Calculated properties

crystal  symmetry  system  functional  remark  result
KScGeBr6  P-31c  -  r2SCAN+rVV10  -  electron mass (in the ab plane) 32 m_e
Fr3Pt2O4  Cmcm  -  hybrid DFT (HSE06)  -  calculated least direct gap 1.05 eV
Ba3Pt8Cu  R3m  -  DFT (r2SCAN)  -  colour CIELAB (L*) 79; colour CIELAB (a*) -1; colour CIELAB (b*) 8; colour CIELAB (C*) 8
TiNiPdCu  I-4m2  -  DFT (r2SCAN)  -  permittivity at 633 nm (ε1) 5.4; permittivity at 633 nm (ε2) 29
NaSnSb  P63mc  Mössbauer signal from 119Sn nuclei  r2SCAN+rVV10  -  isomer shift against CaSnO3 or SnO2 (Sn) 2.40 mm/s; quadrupole splitting (Sn) 1.05 mm/s; field gradient Vzz (Sn) -12.7 ×10²¹ V/m²; field gradient's asymmetry (Sn) 0.00
LaPd2In4  Pnma  -  DFT (r2SCAN)  -  resistivity times mean free path along worst axis 46.7 ×10⁻¹⁶ Ω m²
Hf2CuP  P21/m  -  DFT (r2SCAN)  -  elastic constant (C44) 143 GPa; elastic constant (C55) 95.3 GPa; elastic constant (C66) 109 GPa; elastic constant (C15) -6.3 GPa; elastic constant (C25) 9.7 GPa; elastic constant (C35) -13.3 GPa
W3Ru3Ir2  Pmmm  -  DFT (r2SCAN)  metallic, and in good metals electrons carry most of the heat  bulk over shear modulus 1.87; longitudinal sound speed 5.79 km/s; transverse sound speed 3.23 km/s; mean sound speed 3.60 km/s; Debye temperature 440 K; minimum lattice thermal conductivity 1.1 W/(m K)
K3H5P4O14  C2/c  -  DFT (r2SCAN)  -  electron density of states mass 0.53 m_e; effective density of conduction states at 300 K 9.6e+18 per cm³; distance to the next conduction band 1.83 eV; hole mass 14 m_e; hole density of states mass 12 m_e; effective density of valence states at 300 K 1.1e+21 per cm³
BaCePt2As2  P-3m1  -  DFT (r2SCAN)  -  absorption of a small sphere in water (400 to 700 nm) 17 μm²/μm³; absorption of a small sphere in water (700 to 1350 nm) 6.2 μm²/μm³
Ti3AsTe3  P63/m  -  r2SCAN+rVV10  -  resistivity times mean free path along worst axis 109 ×10⁻¹⁶ Ω m²; spin polarisation of current -13 %
suolunite (Ca2Si2O5(OH)2·H2O)  Fdd2  -  r2SCAN+SOC  -  r2SCAN gap with the coupling 5.97 eV
Sc2Pd9Te  P4/mmm  -  DFT (r2SCAN)  -  absorption of a small sphere in water (400 to 700 nm) 11 μm²/μm³; absorption of a small sphere in water (700 to 1350 nm) 4.9 μm²/μm³
Mg5NiO6  C2/m  -  r2SCAN+U  -  bulk over shear modulus 1.33; longitudinal sound speed 9.18 km/s; transverse sound speed 5.63 km/s; mean sound speed 6.21 km/s; Debye temperature 881 K; minimum lattice thermal conductivity 2.6 W/(m K)
Fe6BP  C2  -  DFT (r2SCAN)  -  magnetisation 1.98 T; spin polarisation at Fermi level -46 %
Zr2IrPd  Amm2  -  DFT (r2SCAN)  -  absorption of a small sphere in water (400 to 700 nm) 13 μm²/μm³; absorption of a small sphere in water (700 to 1350 nm) 5.3 μm²/μm³
Y2Pd3GaAl4  P-4m2  -  DFT (r2SCAN)  -  volume 18.5 Å³ per atom
In2Sn5Bi2  C2/m  -  r2SCAN+rVV10  -  unscreened plasma energy of free electrons 6.63 eV; least unscreened plasma energy over polarisations 5.39 eV; lowest plasmon 13.29 eV; plasmonic quality −ε1/ε2 at 633 nm 0.97; sunlight absorbed by an opaque piece 17 %; daylight through a 10 nm film 10 %
BaCaPd4  F-43m  -  DFT (r2SCAN)  -  absorption of a small sphere in water (400 to 700 nm) 18 μm²/μm³; absorption of a small sphere in water (700 to 1350 nm) 4.2 μm²/μm³
Ca3VI8  R-3m  -  r2SCAN+U+rVV10  -  energy of formation -1.56 eV per atom
BaYbAsBr  R3m  -  r2SCAN+rVV10  -  absorption of a small sphere in water (400 to 700 nm) 8.1 μm²/μm³; absorption of a small sphere in water (700 to 1350 nm) 4.2 μm²/μm³
ScNiPtZn  I-4m2  -  DFT (r2SCAN)  -  shear modulus 59.2 GPa; Young's modulus 158 GPa; Poisson ratio 0.33; density 10.4 g/cm³; hydrostatic bulk modulus 155 GPa; universal anisotropy index 1.2
ZrTiPd2Sn2  Pm  -  r2SCAN shifted to the HSE06 gap  -  calculated onset above band gap 0.66 eV; onset of direct absorption at 10 per μm 1.52 eV; direct absorption at 589 nm 71 per μm; efficiency of an ideal solar cell 0.5 μm thick by direct absorption 13.4 %
PbBi6S10  R-3m  -  r2SCAN shifted to the HSE06 gap+SOC  -  refractive index at 589 nm (across c) 4.96; refractive index at 589 nm (along c) 4.30